a (11-20)-oriented Li2YO6I surface in R-3, #148 (5.1-Å-thick slab) was studied in r²SCAN, where its calculated smallest direct gap equals 1.877 eV.

Within r²SCAN, CrPtNi6 in Fmmm, #69 is found to have a lattice constant a of 5.087 Å, a b lattice parameter of 7.082 Å, a lattice constant c of 10.31 Å, a mass density of 10.71 g/cm^3, a ⟨dNN⟩ of 2.460 Å and an average distance from Cr to its 12 nearest neighbors of 2.576 Å.

Within HSE, a (100)-oriented ordered LaP0.2Sb0.8 surface in I4/mmm, #139 (9.0-Å-thick slab) (remark: doubtful: it includes the strain energy of another functional's geometry) is found to have a surface energy per unit area of 0.96 J m⁻².

Within HSE, Ag substituting for Cu in Cu2InAlTe4 in I-42m (6.25% Ag) is found to have a calculated largest gap near EF of 1.150 eV and a calculated energy of the lowest unoccupied state relative to the highest occupied state of 1.150 eV.